crystal, space group, system, theory, remark, result
AlMe3 adsorbed on bare bixbyite In2O3(111), -, "coverage 0.56 per nm², intact", r2SCAN+rVV10, "not checked against measurements; counts from the monomer, though the vapour can be largely dimers; at best metastable, as a reacted form is lower in r2SCAN+rVV10", adsorption energy (negative if bound) -2.45 eV
a-In–Ga–Zn–O with cation ratio In:Ga:Zn = 1:3:2, -, "H atom (neighbours Ga at 1.63 Å (which has 3 O), In at 2.25 Å (4 O); nearest O at 2.75 and 2.75 Å) at an O vacancy holding one H (charge 0; as H on metal; the missing O was bonded to 2 In and 1 Ga; nearest metals In at 1.7 Å, In at 2.0 Å, Ga at 2.2 Å, Zn at 3.4 Å and Zn at 3.5 Å)", r2SCAN meta-GGA, a learned potential made the glass; this form is never the stable one in HSE06, net s spin on the atom (in its PAW sphere) 0.038 electrons
the aqueous cleavage of the Si-Br bond of SiH3-Br by F⁻, -, "3 further explicit waters, etchant at 1 mol/L, associative path", ωB97M-V/SMD//B3LYP-D4, "this method missed its lab check; rough, as its top isn't a saddle", gas-phase electronic part of the Gibbs energy barrier at 25 °C -26.0 kJ/mol; continuum solvation part of the Gibbs energy barrier at 25 °C 10.7 kJ/mol; zero-point part of the Gibbs energy barrier at 25 °C 4.3 kJ/mol; thermal enthalpy part of the Gibbs energy barrier at 25 °C 3.9 kJ/mol; entropic (-TΔS) part of the Gibbs energy barrier at 25 °C 37.8 kJ/mol
gas-phase reaction Ru(cyclo[CHCHCHCHN])(EtCp) + Si(OH)(NH2)3 → Ru(OSi(NH2)3)(EtCp) + cyclo[CHCHCHCHNH], -, second reactant: a molecular model of a silanol on nitride; surface modeled: silicon nitride, PW6B95-D3(BJ)//ωB97X-D3(BJ), "not checked against measurements; the new group bends back onto the metal, which a surface may not allow", reaction enthalpy at 298 K 101.0 kJ/mol
isolated system of one neutral yttrium atom and one neutral iridium atom, -, "head-on approach along the lowest potential curve found, at the stated c.m. energy", scalar-relativistic CCSD(T), "not checked against measurements; lacks spin-orbit coupling, which matters here", distance of closest approach (at 1 eV) 1.698 Å; distance of closest approach (at 3 eV) 1.655 Å; distance of closest approach (at 10 eV) 1.549 Å; distance of closest approach (at 30 eV) 1.390 Å; distance of closest approach (at 100 eV) 1.166 Å
orthorhombic PtSi, "Pnma, orthorhombic", "(101) surface plane, outer planes as cut: Pt/Pt/Pt2/Si at depths of 0.0/0.1/1.6/1.8 Å, axes: 5.7 × 3.6 × 6.0 Å", r2SCAN+rVV10//rev-vdW-DF2, not checked against measurements, surface energy (at mid-range chemical potentials) 3.1 J/m2
"Cu2O(100) surface bearing 5.6 bridging OH groups per nm², representing the native oxide of copper", -, "HfCl4 adsorbed on a full inhibitor layer of (dimethylamino)trimethylsilane (bound by SiMe3(NMe2) + H* → SiC3H9* + C2H7N; 2.8 per nm²), less one molecule per cell,, 1.43 nm² slab cell, gas phase at 10 Pa", transition-state theory on r2SCAN+rVV10, not checked against measurements; with estimated vibrations, "log10 of the equilibrium fractional coverage by the intact molecule, ignoring reactions (250 °C) 0.0"
isolated system of one neutral nitrogen atom and one neutral lanthanum atom, -, "lowest-energy electronic solution found, classical scattering integral over the repulsive part of the pair potential, energy as ECM", scalar-relativistic r2SCAN, not checked against measurements, momentum-transfer cross section (at 100 eV) 2.96 Å²; momentum-transfer cross section (at 300 eV) 1.80 Å²; momentum-transfer cross section (at 1000 eV) 0.868 Å²; momentum-transfer cross section (at 3000 eV) 0.393 Å²
porous carbon-doped oxide (SiCOH) with a methyl-to-silicon ratio of 2:3 (Si27C18O45H54 supercell), -, "reaction Si-O + NH3 → Si-NH2 + H-O of one molecule with one Si-O bond, for the bond with the lowest-energy transition state found", PBE0-D3(BJ) on r2SCAN+rVV10 geometries, "barely checked against measurements; the glass is a bond-switching model; probably about 0.2 eV too low, to judge by coupled cluster on molecules", activation barrier (from the molecule's lowest state beside the bond) 1.07 eV
"surface-bound CH3NCH on IrSi (011) in the b < a < c axis setting, Si-terminated", -, -, RPBE//rev-vdW-DF2, the same calculation in rev-vdW-DF2 missed its lab check, "formation energy (against CH4(g), NH3(g) and H2(g)) 2.42 eV"
reaction Si3H8(a) → SiH3SiH2SiH2(a) + H(a) on RhSi(011) in the MnP structure with Si termination (axes b < a < c), -, -, harmonic transition-state theory on optB88-vdW//rev-vdW-DF2, "the same calculation in rev-vdW-DF2 missed its lab check on barriers; it probably has a faster way to split; no saddle, as the path falls straight to the products", "log10 of the forward rate constant in s⁻¹ (200 °C) 13.0; log10 of the forward rate constant in s⁻¹ (300 °C) 13.1; log10 of the forward rate constant in s⁻¹ (400 °C) 13.1; log10 of the backward rate constant in s⁻¹ (300 °C, per site at unit coverages) 3.4; log10 of the reaction probability per collision from the gas (300 °C) 0.0"
monoclinic (P21/c) ZrO2 with Lu on 12.5% of the cation sites and Nb on 12.5% of the cation sites, -, "stress-free, one quasi-random Zr24Lu4Nb4O64 cell", r2SCAN+rVV10, -, effective coordination number of O 3.4; mean bond length of O 2.134 Å
polar orthorhombic (Pca21) HfO2 with Y on 12.5% of the cation sites and F on 6.25% of the anion sites, -, "stress-free, one quasi-random Hf28Y4O60F4 cell, lowest unconstrained path found for polarization reversal in 32 formula units", r2SCAN meta-GGA, not checked against measurements, switching barrier 61.5 meV per formula unit
"Mo native oxide, modeled as a-MoO3 with 4.1 OH/nm²", -, "reaction Hf(NMe2)4 → Hf(NMe2)3* + NMe2* (Hf(NMe2)4 = tetrakis(dimethylamido)hafnium), A = 1.46 nm² per cell", rev-vdW-DF2//r2SCAN+rVV10, not checked against measurements; one patch of a glass that a learned potential made, reaction energy (from the separated reactants to the adsorbed products) -2.74 eV
amorphous SiO2 with 4.1 OH per nm², -, "reaction O-H* + O-Hf(MeCp)2(OMe)* → (O)2Hf(MeCp)2* + MeOH (later ligand exchange; following O-H* + Hf(MeCp)2Me(OMe) → O-Hf(MeCp)2(OMe)* + CH4; the grafted Hf is bonded to one O of the surface), 1.45 nm² cell", RPBE//r2SCAN+rVV10, not checked against measurements; one patch of a glass that a learned potential made, "reaction energy (to the separated products) 0.69 eV; reaction energy (to the separated products, at the best site found) 0.13 eV; reaction energy (to the adsorbed products, before desorption) 0.95 eV; desorption energy of the gaseous product -0.26 eV"
α-Al2O3, R-3c, "Se on O's site, net spin 1 μB at charge +3 and 0 μB at charge +2, in a metastable form at charge +3 and +2", HISS, "one charge is never the lowest (negative U); one vibration describes it poorly; such barriers missed their lab check, and real ones can be far lower", Marcus capture barrier (electron capture at charge +3) 1.75 eV; classical capture barrier from the configuration-coordinate curves (hole capture at charge +2) 0.44 eV; Marcus capture barrier (hole capture at charge +2) 0.07 eV
the reaction MoHCp(CO)* → MoH(CO)* + (Cp)* on Mo(110), -, -, harmonic transition-state theory on RPBE//rev-vdW-DF2, "the barrier may be too low, as DFT didn't follow the whole path; a much lower path may exist", "log10 of the forward rate constant in s⁻¹ (200 °C) -9.3; log10 of the forward rate constant in s⁻¹ (300 °C) -5.6; log10 of the forward rate constant in s⁻¹ (400 °C) -2.9; log10 of the backward rate constant in s⁻¹ (300 °C, per site at unit coverages) -0.1"
an interstitial N2 molecule in amorphous InGaZnO4 of low density (4.75 g/cm³), -, "at a site beside a void where it rests at charge 0 as an N2 molecule, with N bonded to no metal, and N bonded to no metal, Fermi level at the conduction band minimum, against N2 gas", HISS, a learned potential made the glass; not checked against measurements; without dispersion; one site in one model, formation energy (charge 0) -0.13 eV
"indium gallium oxide (amorphous, 1 In per 1 Ga)", -, "O atom (bonded to 1 In and 2 Ga; to 2 In and 2 Ga without the defect; 2.22 Å from the defect) at interstitial H (charge -1; as a hydroxyl; nearest metals Ga at 2.4 Å, In at 2.6 Å, In at 2.7 Å, Ga at 2.8 Å and Ga at 2.9 Å)", HSE06 on r2SCAN geometries, "such values missed their lab check; a learned potential made the glass; the structure isn't a minimum in HSE06; metals trap two of the electrons, and in HSE06 such forms are almost never as stable as charge +1; includes a lasting rearrangement of the glass", quadrupole coupling C_Q of ¹⁷O -2.43 MHz
one C atom adsorbed on the Ta-terminated side of a clean θ-TaN(0001) slab, -, -, r2SCAN+rVV10, this method missed its lab check on barriers; the slab's magnetism may be an artefact, hopping diffusion barrier in the easiest direction 0.471 eV
aqueous oxidation of the Si-Ge bond of SiH2(GeH3)-GeH3 (a cluster model of SiGe) by peracetic acid with HF, -, "extra explicit H2O: 3, etchant: 1 M and preassociated, oxidation: single-step", LC-ωPBE-D3(BJ)/SMD//B3LYP-D4, this method missed its lab check; the change with temperature is unreliable; ωB97M-V's barriers for Ge and SiGe are far above those from measured etch rates, "log10 of the Eyring rate per bond in s⁻¹ (80 °C, 1 mol/L of preassociated etchant) -8.8"
a-In–Ga–Zn–O with cation ratio In:Ga:Zn = 1:2:1, -, "O atom (bonded to 2 Ga and 1 Zn at 1.87 to 2.03 Å), melt-quench model no. 3, without defects", r2SCAN meta-GGA, such values missed their lab check; a learned potential made the glass, quadrupole coupling C_Q of ¹⁷O 4.71 MHz; field-gradient asymmetry η 0.43
single ruthenium adatom on a pseudomorphic copper monolayer on ruthenium (0001), -, -, r2SCAN+rVV10, "the adatom is metastable, as it's lower once it enters or rearranges the surface; it's partly embedded in the top layer; the added element's arrangement is assumed", distance to the nearest Ru atom (at its lowest site) 2.28 Å; height above the clean surface's outermost atom (at its lowest site) 0.15 Å; Bader charge (at its lowest site) -0.07 e; magnitude of its Hirshfeld spin moment (at its lowest site) 0.00 μB
Si, -, "F–F defect pair (F_i–F_i), lowest-energy configuration for each charge state", HSE06 hybrid DFT, -, "relaxation volume (charge 0) 14.6 Å³; slope of the formation energy with tensile biaxial strain in the (001) plane (charge 0, minimum over orientations) -238 meV/%; slope of the formation energy with tensile biaxial strain in the (001) plane (charge 0, maximum over orientations) -49 meV/%; slope of the formation energy with tensile strain under uniaxial stress along [110] (charge 0, minimum over orientations) -226 meV/%; slope of the formation energy with tensile strain under uniaxial stress along [110] (charge 0, maximum over orientations) 3 meV/%"
wurtzite-structure GaN containing 16.7 at.% magnesium and 8.33 at.% tantalum relative to total cations, -, "σ = 0, single SQS configuration, Ga36Mg8Ta4N48", DFT-LDA, the same calculation in r2SCAN+rVV10 missed its lab check, optical permittivity perpendicular to c 5.86; optical permittivity along c 6.05
the reaction SiH* → H* + Si* on Si-terminated CoSi2(111), -, -, RPBE//rev-vdW-DF2, -, activation barrier from the adsorbed reactant 0.96 eV
cubic Nb, "Im-3m, cubic", "sheared along [1-11] on (110), cell otherwise free to relax", r2SCAN meta-GGA, the structure may change to another form before the highest stress, strain normal to the plane (at 17.5% shear strain) 1.0 %; strain normal to the plane (at 21% shear strain) 1.5 %; strain normal to the plane (at 22.8% shear strain) 1.8 %; strain normal to the plane (at 24.5% shear strain) 2.0 %
Ta, Im-3m, "free-standing 0.5 nm thick (100) film, 3 atomic layers, 300 K, current along [001]", PBEsol + non-self-consistent spin-orbit coupling on rescaled r2SCAN geometries, not checked against measurements, ballistic conductance per width 6.32 G₀/nm; ballistic conductance per cross-sectional area 0.995 ×10¹⁵ S/m²; ratio to the bulk's ballistic conductance per area 0.534; ratio to the bulk's conductivity (at the same constant relaxation time) 0.426
an O vacancy in amorphous Ga-Zn oxide (Ga:Zn = 1:2), -, mean over sites, DD-PBE0 + transition-state theory with r2SCAN prefactors, a learned potential made the glass; not checked against measurements; in r2SCAN it would probably ionise first at most sites; a larger cell would probably lower r2SCAN's barrier at some sites, "log10 of the lowest-barrier hop's rate per second (charge 0, the vacancy moves, at 100 °C) -9.7; log10 of the lowest-barrier hop's rate per second (charge 0, the vacancy moves, at 250 °C) -2.9; log10 of the lowest-barrier hop's rate per second (charge 0, the vacancy moves, at 400 °C) 0.8"
gaseous Pd(allyl)2, -, name: bis(allyl)palladium, ωB97M-V//ωB97X-D3(BJ), the ion is at best metastable, C 2p share of the extra electron's orbital in the relaxed anion 72 %; Pd 4d share of the extra electron's orbital in the relaxed anion 23 %; share of the extra electron's orbital in the relaxed anion that lies outside the free atoms' occupied shells 4 %; root-mean-square radius of the extra electron's orbital in the relaxed anion 2.5 Å
a free-standing (111) film of 5 cation layers cut from polar orthorhombic (Pca21) ZrO2, -, "polar axis c, with 4 HF taken up on each face per 46 Å² cell", r2SCAN+rVV10, the same calculation in HSE06 missed its lab check; some molecules are loosely bound and turn easily; sensitive to the arrangement of H; the k-mesh can miss a band edge, "ionisation energy (from the bulk band edge, polarization's positive face) 6.58 eV; ionisation energy (from the bulk band edge, polarization's negative face) 8.85 eV"
perovskite CaTiO3 with 1 Hf for Ti in 8 formula units, -, "stress-free, space group P1, pseudocubic axes a ≤ b ≤ c, single domain at 0 K and fixed strain", DFT-LDA, "the same calculation in r2SCAN+rVV10 missed its lab check; functionals disagree on how polar it is; the cell is polar, so this may be a frozen ferroelectric's response; r2SCAN+rVV10 overestimates undoped CaTiO3's permittivity", mean static permittivity 210; static permittivity along a 192; static permittivity along b 265; static permittivity along c 172